SnPtO4 (Cmmm), (100)-oriented surface, film thickness 16.3 Å; rSCAN (remark: doubtful: it includes the strain energy of another functional's geometry); surface energy: 1.74 J/m2
Zr3Ta2Ti3Si8 (Pm); HSE12s; density of states within about 0.4 eV of the Fermi level: 0.395 states/eV per atom
Lu2TaNbO8 (C2); SevenNet-l3i5 (machine-learned potential); transverse speed of sound in a polycrystal: 2.744 km/s; elastic Debye temperature: 398.6 K
ε-dititanium nitride (P42/mnm), vanadium-for-titanium substitution, doped with 6.25% vanadium; r2SCAN; density of states within about 0.4 eV of the Fermi level: 0.476 states/eV per atom
Ta2W, thin film exposing the (001) face, t ≈ 10 Å, outermost Ta atoms replaced with Ti; HSE06; work function: 3.18 eV
Cd3Zn2S3Te2 (I-4m2); r2SCAN (remark: doubtful); hole mass (harmonic mean over directions): 0.311 m_e
Al3PAsSb (P3m1), neutral vacancy on the arsenic sublattice (VAs) (site 1 of 2), supercell of 48 atoms; r2SCAN; theoretical gap between filled and empty levels: 0.000 eV
Sr2Zn3InGe4 (P-4m2), silicon-for-germanium substitution (SiGe) (site 3 of 3), doped with 12.5% silicon; PBEsol (remark: doubtful: the k-mesh, or the interpolation on it, may be too coarse); density of states within about 0.4 eV of the Fermi level: 0.184 states/eV per atom
BaPtIn3 (P4/nmm), neutral Pt vacancy, 30-atom cell, from the pure elements; rMS-RPBEl (remark: doubtful: it includes the strain energy of another functional's geometry); formation energy: 1.60 eV
FeGaGe (Fddd), tin-for-germanium substitution (SnGe), doped with 25% tin; r2SCAN+rVV10; density of states within about 0.4 eV of the Fermi level: 0.451 states/eV per atom; spin polarisation near the Fermi level: -17.70 %; net spin moment of the cell: 6.045 μB; largest spin moment on one atom: 1.912 μB
Bi2Se3O10 (C2/c), antimony-for-selenium substitution (SbSe) (3-fold site), 1 in every 6 substituted; HSE06; substitution energy: 0.00 eV
La2Ru2Al (Immm), (100)-oriented surface, film thickness 6.0 Å; rev-vdW-DF2; theoretical band gap: 0.00 eV
Ba2MgAu, thin film exposing the (110) face, thickness t ≈ 8 Å (ordered-cell indices), Ag substitution at the outermost Au sites; HSE03; density of states within about 0.2 eV of the Fermi level: 1.033 states/eV per atom
RbICl (P-1), sodium-for-rubidium substitution (NaRb), 1 in every 10 substituted; PBEsol; substitution energy: 0.60 eV
CaAlSiN3 (P21); PET-OMAD-S (machine-learned potential); formation energy: -1.45 eV/atom
ScGeSb3Te7 (P3m1), chlorine-for-tellurium substitution (ClTe) (site 6 of 7), 1 in every 28 substituted; rVV10; substitution energy: -0.71 eV
Y5Bi4S (I4/m), (110)-oriented surface, film thickness 13.6 Å; r2SCAN (remark: doubtful); density of states within about 0.2 eV of the Fermi level: 0.266 states/eV per atom
HfZrTiNi4As4 (Pm), niobium-for-titanium substitution (NbTi), 1 in every 4 substituted; r2SCAN; lattice constant a: 6.288 Å; lattice constant b: 3.768 Å; lattice constant c: 7.170 Å; mean distance from the doped site to its 5 nearest neighbours: 2.619 Å; change in volume per atom: 0.281 %
GaAl3As2Sb2 (R3m), neutral vacancy on the aluminum sublattice (VAl) (site 3 of 3), vs. pure elements, 32 atoms/cell; r2SCAN (remark: doubtful); formation energy: 2.72 eV
CuSiF6 (copper fluorosilicate) (P-1); TASK; theoretical gap between filled and empty levels: 1.058 eV
FePd7 (Fm-3m), neutral Fe-on-Pd antisite (next to 12 Pd), 32-atom cell; HSE06; density of states within about 0.4 eV of the Fermi level: 0.447 states/eV per atom; spin polarisation near the Fermi level: -56.06 %; net spin moment of the cell: 27.02 μB; largest spin moment on one atom: 3.838 μB
YNi3Si2 (P63/mmc); PET-OMat-S (machine-learned potential); bulk modulus: 136 GPa
Sr2CaMg3 (P4/mmm), (110) surface, 11.5 Å film; PBEsol; density of states within about 0.2 eV of the Fermi level: 0.972 states/eV per atom
La6CoZn2 (P-62m); r2SCAN; lattice constant a: 8.787 Å; lattice constant c: 3.814 Å
Hg3ZnSe2Te2 (R3m); PBEsol; formation energy: -0.22 eV/atom
Ca4MgAg3 (P4/mmm), neutral antisite silver on the magnesium sublattice (AgMg), vs. pure elements, 32 atoms/cell; LDA (remark: doubtful: it includes the strain energy of another functional's geometry); formation energy: -0.38 eV
MgCd2SeTe2 (P3m1), neutral hydrogen interstitial (H_i), vs. pure elements, 36 atoms/cell; MACE-MPA-0 (machine-learned potential); formation energy: 1.12 eV
LaY14Zr (P4/mmm), neutral vacancy on the yttrium sublattice (VY) (site 5 of 5), supercell of 32 atoms; r2SCAN; mean outward shift of the defect site's first shell of neighbours: -0.033 Å; largest shift of a host atom: 0.693 Å
LaNi2SnP (P4/nmm), (100)-oriented surface, film thickness 6.4 Å; HSEsol; density of states within about 0.2 eV of the Fermi level: 0.356 states/eV per atom
IrCo3Al4 (P4/mmm), neutral vacancy on the iridium sublattice (VIr), supercell of 32 atoms; PBEsol; mean outward shift of the defect site's first shell of neighbours: -0.114 Å; largest shift of a host atom: 0.114 Å
Hf2IrSi2 (P4/mbm), (100) surface, 9.3 Å film; r2SCAN; theoretical band gap: 0.00 eV
TaV3Te8 (R-3m), nanosheet, 2L; rev-vdW-DF2; work function: 4.97 eV